First-principles data

Compound & Symmetry & Theory & Formation energy [eV per atom] & experimental value \\
\hline
Ga2In7Ni9 & P6/mmm, No. 191 & r2SCAN & -0.3 & - \\
Sc2Sn3Ti3 & P6_3/mcm, No. 193 & r2SCAN & -0.4 & - \\
Pt16S15Sn16 & P1, No. 1 & r2SCAN & -0.6 & - \\
rock-salt NSc & Fm-3m, No. 225 & r2SCAN & -2.2 & formation enthalpy = -68 kcal/mol (298 K) \\
PtSb2Sr & Cmcm, No. 63 & r²SCAN+rVV10 & -0.8 & - \\
TiSnO3 & R3m & HSE06 & -2.3 & - \\
BaSnGe & Pnma & r2SCAN & -0.6 & - \\
AlAs2Ga9Se2SiTe11Zn2 & P1, No. 1 & r²SCAN+rVV10 & -0.4 & - \\
CrRh3 & P6_3/mmc, No. 194 & r2SCAN & -0.1 & - \\
BiIO7S & P2_1/c, No. 14 & r2SCAN & -1.1 & - \\
Os6RuW & P-6m2, No. 187 & r2SCAN & 0.0 & - \\
NbO2 & I4/mmm, No. 139 & r²SCAN+rVV10 & -2.7 & NbO2 (I41/a): formation enthalpy = -796.2 kJ/mol (298 K) \\
BIn3O6 & P6_3/m, No. 176 & HSE06 & -1.8 & - \\
MgPt5Si & P4/mmm, No. 123 & r2SCAN & -0.7 & - \\
AcTe & Pm-3m & r2SCAN & -1.6 & - \\
chalcopyrite N2SiZn & - & r2SCAN & -1.0 & - \\